Simulation summary

r²SCAN predicts that Ag2MnGeS4 [I-4] has an elastic constant C11 of 76.0 GPa, an elastic constant C12 of 55.5 GPa, an elastic constant C13 of 54.4 GPa, an elastic constant C33 of 72.7 GPa, an elastic constant C44 of 19.2 GPa and an elastic constant C66 of 25.2 GPa. r²SCAN predicts that Ir [R-3m] has an elastic constant C11 of 683 GPa, an elastic constant C12 of 216 GPa, an elastic constant C13 of 230 GPa, an elastic constant C33 of 676 GPa, an elastic constant C44 of 140 GPa and an elastic constant C14 of 9.9 GPa. r²SCAN+U predicts that ZnNiTiO4 [Imma] has an elastic constant C11 of 264 GPa, an elastic constant C12 of 107 GPa, an elastic constant C13 of 156 GPa, an elastic constant C22 of 349 GPa, an elastic constant C23 of 134 GPa and an elastic constant C33 of 237 GPa. r²SCAN gives Y2MgSe3 [I4/mmm] an elastic constant C11 of 142 GPa, an elastic constant C12 of 66.7 GPa, an elastic constant C13 of 32.0 GPa, an elastic constant C33 of 146 GPa, an elastic constant C44 of 33.0 GPa and an elastic constant C66 of 84.1 GPa.